Calculated properties

We ran G0W0 with spin-orbit coupling on SbSiSe$_{3}$ (#148) and found that its calculated electronic band gap is 1.10 eV.